DFT results

LDA gives RbSnBr₃ (#221) a bulk modulus K of 24 GPa.

PET-OMat-S (machine-learned potential) gives Si₃P₄ (#173) a bulk modulus K of 74 GPa.

optB88-vdW predicts that ordered W₀.₅Mo₀.₅Te₂ (#187) has a bulk modulus K of 37 GPa.

PBE gives ZrW2Mo (P2/m) a bulk modulus K of 219 GPa.